With PBE+U, we obtain for the (010) surface plane of Ca3MnO4 (space group C2/m) (8.3 Å film) a largest local spin magnetic moment μ_spin of 4.588 μB.
With GGA-PBE, we obtain for the (100) surface of monoclinic AlNbO4 (space group C2/m) (5.8 Å film) an E_vac − E_VBM of 7.54 eV.